DFT results

Compound; System; Functional; Theoretical bandgap [eV]
half-Heusler RhScTe; +0.75% isotropic strain within the (001) plane; LMBJ; 0.8